hybrid DFT (HSE06) gives the (10-10) surface of CmCl3 (P63/m) (12.7 Å film) (remark: doubtful: it includes the strain energy of another functional's geometry) a surface energy γ of 0.08 J/m^2.
SevenNet-0 (machine-learned potential) predicts that a neutral S vacancy (next to 3 Cu and 1 In) in CuInS2 (R3m) (28-atom cell, from the pure elements) has a defect formation enthalpy ΔHf of 0.96 eV.
MGGAC gives a (100) film of Pd7Cu5 (about 7 Å thick ({10-10} on the underlying hexagonal axes), with Li for the outermost Cu) a work function Φ of 4.44 eV.
PBEsol+D3 gives a sheet of BaSe2O5 (C2/c) (1 layer) an E_vac − E_VBM of 6.18 eV.
DFT (r2SCAN) gives NbV₃O₁₀ (P1) an avg. distance from V to its 6 NNs of 1.937 Å.
DFT (PBEsol) gives a palladium dopant on a ruthenium site in WMoRuIr (Pmmm) (substituted fraction x = 1/8) a DOS within ~0.4 eV of EF of 0.721 states/eV per atom.
hybrid DFT (HSE06) gives the (100) surface of SrMgZn2F8 (Cmmm) (10.1 Å film) a conduction band minimum below the vacuum level of 3.86 eV.
DFT (PBEsol) predicts that ZrW₂CrMo₂N₆ (P312) has an enthalpy of formation of -0.70 eV/atom.
PBEsol+DMFT gives Mn4GaAl3 (Pmmm) a largest persistent d-electron local moment in the paramagnet of 2.664 μ_B and a largest unscreened (instantaneous) d-shell local moment of 3.041 μ_B.
DFT (r2SCAN) gives the PtZnIn (110) surface (F4̄3m) (film thickness 8.7 Å) an average nearest-neighbour interatomic distance of 2.604 Å, a z_max − z_min of the slab's atomic positions of 6.878 Å and a separation of the closest pair of atoms of 2.564 Å.
DFT (r2SCAN) gives the K₂NaNbSe₄ (100) surface (I4̄2m) (film thickness 12.0 Å) a conduction band minimum below the vacuum level of 3.93 eV.
DFT-LDA gives a free-standing 2D crystal of SiTe (Cmc2₁) (3-layer stack) an E_vac − E_VBM of 4.28 eV.
DFT (r2SCAN) gives P substituting for C (next to 3 V and 3 Zr) in Zr3VIn2C2 (P3m1) (1 in 8) (remark: doubtful: the cells may be in different spin or electronic states, so their differences needn't come from the stated change) a DOS within ~0.4 eV of EF of 0.412 states/eV per atom and a M_tot per cell of 2.36 μ_B.
DFT (r2SCAN) gives a neutral Zn-on-Mg antisite (site 2 of 3) in Mg3ZnO4 (C2/m) (32-atom cell, from the pure elements) a defect formation enthalpy ΔHf of 2.67 eV.
hybrid DFT (HSE06) gives the TiCoNi₂Al₂ (010) surface (Cmmm) (film thickness 6.2 Å) a calculated band-gap energy of 0.00 eV.
r²SCAN+rVV10 gives a free-standing 2D crystal of Bi₂SSe₂ (R3m) (1-layer slab) (remark: doubtful) an E_vac − E_VBM of 6.60 eV.
DFT (PBEsol) predicts that the Ga₃Al₂SbN₃As₃ (101̄0) surface (P31m) (film thickness 5.1 Å) has a conduction band minimum below the vacuum level of 4.10 eV.
DFT (PBEsol) gives the CuBO₂ (110) surface (I4̄2d) (film thickness 9.1 Å) a surface energy γ of 0.52 J/m^2.
DFT (PBEsol) gives the (001) surface of BaPdSi (P213) (6.6 Å film) a DOS within ~0.2 eV of EF of 0.561 states/eV per atom.
DFT-LDA gives the (100) surface of HfTiZnGa (I-4m2) (8.2 Å film) a DOS within ~0.2 eV of EF of 1.079 states/eV per atom.
PET-OMAD-S (machine-learned potential) gives a neutral strontium vacancy (14-fold site) in Sr₅Al₆ (P6̄m2) (supercell of 33 atoms, under aluminum-rich conditions) a defect formation enthalpy ΔHf of 1.20 eV.
HSEsol predicts that the (110) surface of BaScAuTe3 (Cmcm) (12.5 Å film) (remark: doubtful: the cells may differ in a second way, such as a distortion that only some of them made, so their differences needn't come from the stated change) has a calculated minimum direct band gap of 1.599 eV.
DFT (r2SCAN) predicts that a neutral Si vacancy (next to 5 Ge, 1 Nb, 4 Si and 4 Ti) in Ti3NbGe5Si3 (P2) (36-atom cell) has an average outward breathing displacement of the defect's nearest neighbours of -0.026 Å and a max. displacement of host atoms of 0.167 Å.
r²SCAN+rVV10 predicts that LuOH (R3̄m) has a mean atomic volume of 11.5 A^3/atom.
DFT (PBEsol) gives a neutral molybdenum antisite on the tantalum site (next to 8 W) in Ta₃W₃Mo₂ (P1̄) (calculated in a cell of 32 atoms) a DOS within ~0.4 eV of EF of 0.483 states/eV per atom.
AM05 predicts that a neutral oxygen interstitial in Hf₅ZrN₅ (C2/m) (calculated in a cell of 44 atoms) has a DOS within ~0.4 eV of EF of 0.340 states/eV per atom.
r²SCAN+rVV10 gives a free-standing 2D crystal of Cu₂CrS₄ (P4̄2m) (1-layer slab) an average nearest-neighbour interatomic distance of 2.160 Å, an out-of-plane distance between the outermost atoms of 2.556 Å and a unit cell dimension a of 5.215 Å.
PET-OMAD-S (machine-learned potential) predicts that Ag substituting for In in Pt7In (Fm-3m) (1 in 4) has a ΔE_sub of 1.36 eV.
HISS+SOC predicts that the ordered Cd₀.₅Zn₀.₅Se₀.₇₅Te₀.₂₅ (112̄0) surface (R3m) (film thickness 10.5 Å) has a conduction band minimum below the vacuum level of 3.83 eV.
DFT (r2SCAN) gives a neutral platinum antisite on the zinc site in Ti₃Pt₂PdZn₂Al (Amm2) (27-atom host supercell, chemical potentials taken from the elemental phases) a defect formation enthalpy ΔHf of -0.82 eV.
HSE12s gives the (11-20) surface of Hf4C2AsTe (P-6m2) (3.4 Å film) (remark: doubtful: it includes the strain energy of another functional's geometry) a surface energy γ of 1.44 J/m^2.
BEEF-vdW gives a neutral fluorine vacancy (2-fold site) in Ra₂MgF₆ (I4/mmm) (calculated in a cell of 45 atoms) a M_tot per cell of 1 μ_B and a largest atomic spin magnetic moment of 0.026 μ_B.